Computed values

matlockite-type BaFBr [P4/nmm], neutral Ba vacancy, 24-atom cell, from the pure elements by DFT-PBE (remark: doubtful: it includes the strain energy of another functional's geometry) → energy of formation 10.23 eV
ordered GaP0.2As0.8 [#8], neutral As antisite on the Ga site (As_Ga) (site 4 of 5), 30-atom supercell, referenced to the pure elements by DFT-PBE (remark: doubtful) → energy of formation 2.01 eV
luzonite-type In0.25Ga0.75As, neutral vacancy on the In sublattice (V_In), 32-atom supercell, referenced to the pure elements by DFT (LDA) (remark: doubtful: it includes the strain energy of another functional's geometry) → energy of formation 3.45 eV
BaSrNb2O6 [Fm-3m], neutral Nb vacancy, 30-atom cell, from the pure elements by MACE-MPA-0 (machine-learned potential) → energy of formation 2.36 eV
ordered Mg0.2Zn0.8O [#160], neutral vacancy on the O sublattice (V_O) (site 4 of 5), 30-atom supercell, referenced to the pure elements by DFT-PBEsol → energy of formation 5.41 eV
BaO2 [#62], neutral vacancy on the O sublattice (V_O) (site 1 of 2), supercell of 24 atoms, under oxygen-rich conditions by DFT-PBE → energy of formation 0.66 eV
D03 Fe3Si, neutral Fe antisite on the Si site (Fe_Si), supercell of 32 atoms, under iron-rich conditions by PET-OMat-S (machine-learned potential) → energy of formation 0.32 eV
ordered PbS0.5Se0.5 [#166], neutral vacancy on the S sublattice (V_S), 28-atom supercell, referenced to the pure elements by DFT (LDA) (remark: doubtful: it includes the strain energy of another functional's geometry) → energy of formation 2.51 eV
CuGaO2 [Pna21], neutral O vacancy (site 1 of 2), 32-atom cell, from the pure elements by DFT-PBEsol → energy of formation 2.67 eV
MoAl2 [#123], neutral vacancy on the Mo sublattice (V_Mo), in-plane strain: +0.75% biaxial, plane: (001), cell size: 48 atoms, μ_Mo at the Mo-rich limit by DFT-r2SCAN → energy of formation 2.13 eV
WTiCAl [#160], neutral vacancy on the C sublattice (V_C), 28-atom supercell, referenced to the pure elements by r2SCAN+SOC (remark: doubtful: it includes the strain energy of another functional's geometry) → energy of formation 2.20 eV
CeIr2Si2 [P4/nmm], neutral Si vacancy (5-fold site), 30-atom cell, from the pure elements by DFT (LDA) → energy of formation 4.19 eV
Na7Al3O8 [#2], neutral Li interstitial (Li_i), 36-atom supercell, referenced to the pure elements by DFT-PBEsol → energy of formation 0.94 eV
TiWCP [P-6m2], neutral C vacancy, 32-atom cell, from the pure elements by DFT-PBEsol (remark: doubtful: it includes the strain energy of another functional's geometry) → energy of formation 1.37 eV
ScIn3Al2N6 [P3m1], neutral N vacancy (site 2 of 6), 36-atom cell, from the pure elements by DFT-PBEsol → energy of formation 2.15 eV
1T-NiTe2 [#164], neutral Ni antisite on the Te site (Ni_Te), supercell of 27 atoms, under nickel-rich conditions by SevenNet-l3i5 (machine-learned potential) (remark: doubtful: it includes the strain energy of another functional's geometry) → energy of formation 1.34 eV
InGaZnO4 [#74], neutral O self-interstitial (O_i), 28-atom supercell, referenced to the pure elements by DFT-PBEsol → energy of formation 1.72 eV
ZrNb2TaSi8 [#21], neutral vacancy on the Nb sublattice (V_Nb), 36-atom supercell, referenced to the pure elements by MACE-MPA-0 (machine-learned potential) → energy of formation 3.66 eV
In2Al2AsSb3 [#25], neutral As antisite on the Sb site (As_Sb) (site 1 of 2), 32-atom supercell, referenced to the pure elements by MACE-MPA-0 (machine-learned potential) → energy of formation -0.32 eV
SrTiO3 [#194], neutral vacancy on the Sr sublattice (V_Sr) (9-fold site), 30-atom supercell, referenced to the pure elements by DFT-PBEsol → energy of formation 9.09 eV
AlNbCSi [#160], neutral Si antisite on the Al site (Si_Al), 28-atom supercell, referenced to the pure elements by DFT-r2SCAN (remark: doubtful: it includes the strain energy of another functional's geometry) → energy of formation 0.65 eV
KNaSb2O6 [R3], neutral K interstitial, 30-atom cell, from the pure elements by PET-OMat-S (machine-learned potential) → energy of formation -0.50 eV
ordered Hf0.5Zr0.5W2 [#216], neutral vacancy on the W sublattice (V_W), 24-atom supercell, referenced to the pure elements by revPBE (remark: doubtful: it includes the strain energy of another functional's geometry) → energy of formation 4.04 eV
InGa3Se3S [#156], neutral Ga self-interstitial (Ga_i), 32-atom supercell, referenced to the pure elements by PBE+D3(BJ) → energy of formation 1.51 eV